{"compound": "initially bare α-Al2O3(0001), then modified (added HF: 0.7 per nm²)", "system": "recoil ejection of F from the surface, kick along the outward normal to the F atom, which has 1 F-Al bond to the surface and is outermost, 1.37 nm² cell at 0 K, one trajectory after a recoil of 8.389 eV", "method": "r2SCAN molecular dynamics", "remark": "the fragment may still share charge with the slab where its flight was stopped", "largest force drawing F back toward the surface [eV/Å]": 3.97, "outward z-displacement of F at max. force [Å]": 0.45, "angle between the flight direction and the surface normal as the F comes clear [degrees]": 3, "E_∥ of F as it clears the surface [eV]": 0.01, "slab KE as F clears the surface [eV]": 0.26, "maximum displacement magnitude among slab atoms when the F recoil has just cleared the surface [Å]": 0.33}